First-principles data

| crystal | symmetry | theory | result |
|---|---|---|---|
| triclinic TlCu<sub>2</sub>MoCl<sub>8</sub> | P-1 | r2SCAN+U+rVV10 | volume 24.8 Å³/atom |
| orthorhombic Cs<sub>2</sub>GeTe<sub>4</sub> | Pnma | r2SCAN+rVV10 | B/G ratio 1.62; longitudinal speed of sound 2.46 km s⁻¹; transverse speed of sound 1.43 km s⁻¹; average sound speed v<sub>avg</sub> 1.59 km s⁻¹; Debye temperature 139 K; minimum lattice thermal conductivity 0.26 W/(m K) |
| BaLa2WO7 | P21/c | HSE06 hybrid DFT | calculated min. direct gap 4.46 eV; calculated E<sub>g</sub> (with SOC) 4.39 eV; calculated minimum vertical band gap in the presence of SOC 4.41 eV |
| tetragonal Y<sub>2</sub>Hf<sub>3</sub>Ge<sub>4</sub> | P4<sub>1</sub>2<sub>1</sub>2 | r2SCAN meta-GGA | formation energy -0.90 eV/atom |